Calculated properties

Within r2SCAN+rVV10//rev-vdW-DF2, the reaction CH3N* → CH3* + N* on Ru(0001) (remark: not checked against measurements) is found to have a ΔE$_{rxn}$ (species adsorbed separately) of -0.40 eV.
The reaction MoO2Cl2 → MoO2Cl* + Cl* at a full inhibitor layer of diethyl sulfide (bound by Et2S → C2H5S* + C2H5*; 2.6 per nm²) on clean (110) surface of molybdenum (surface cell area 1.54 nm²) was studied in r2SCAN+rVV10 (remark: not checked against measurements; the inhibitors move aside, over an unknown barrier), where its ΔE$_{rxn}$ (separated reactants → adsorbed products) equals -3.49 eV.